- Na5SbO5 (space group C2/m, monoclinic): r2SCAN theoretical density 3.69 g/cm³, energy relative to competing phases 11 meV per atom, cohesive energy (E_coh) 3.71 eV per atom
- Mn5PdS8 (space group F-43m, cubic): r2SCANh (remark: the magnetic order is undecided) max. atomic moment 4.14 μB, μ_0M 0.40 T, energetic preference for ferromagnetism over the lowest-lying alternative ordering -5 meV per magnetic atom